Calculated properties

Formula	Symmetry	System	Functional	Remark	Result
AlN	P6₃mc, no. 186	decohesion at a (101̄0) layer of sulfur atoms substituting for nitrogen, wurtzite, 1.62 S atoms/nm² (1 per 4 primitive surface cells), charge-neutral supercell, cleaved across an interlayer spacing of 1.79 Å, both faces terminated by Al and N, S at the relaxed surface after cleavage	r2SCAN	may depend on the slab's thickness; may be a surface state	ionization energy from the highest occupied level of the S-containing surface 4.13 eV
CdSe	F-43m	(111) surface, 21.2 Å slab, with a stepped cut in a cell of 8.67 × 8.67 Å at 60°	r2SCAN	may depend on the slab's thickness; may be a surface state	lowest of the 2 distinct vacuum-referenced ionization energies 5.38 eV; larger of the 2 distinct ionization energies 5.54 eV